Computed values

orthorhombic ordered Hf₀.₇₅Zr₀.₂₅O₂ in Pmm2, no. 25, +1.6% biaxial strain in the (001) plane, other dimensions held | PBE | mean nearest-neighbour (NN) spacing 2.080 Å | shortest Zr nearest-neighbour distance 2.090 Å | distance from Zr to its farthest first-shell neighbor 2.090 Å